compound  case  functional  remark  quadrupole coupling C_Q of ¹⁷O [MHz]
a-InGaZnO4  O atom (bonded to 3 In and 1 Zn at 2.02 to 2.30 Å), undefected host, quenched structure no. 3  HSE06 on r2SCAN geometries  such values missed their lab check; a learned potential made the glass  2.41